Computed values

OFR2 predicts that ordered AlP0.5As0.5 (Pmn2_1, No. 31) (+1.2% uniaxial strain along [010]) has a hole effective mass m_h* harmonically averaged over directions of 0.393 mₑ.

DFT-r2SCAN predicts that YGaSiGe (P4/mmm) has an average DOS within approximately ±0.2 eV of the Fermi level of 0.375 states/eV per atom.